With PBEsol+SOC, we obtain for AuSn (space group Pnma, #62) a superconducting gap Δ of 0.36 meV, a relative spread of the superconducting gap of 28 %, a London penetration length of 37 nm, a coherence length in the superconducting state of 310 nm, an electronic heat capacity coefficient renormalised by electron-phonon coupling of 3.8 mJ/(K² mol of formula units) and a N(EF) for both spins of 0.46 per eV per atom.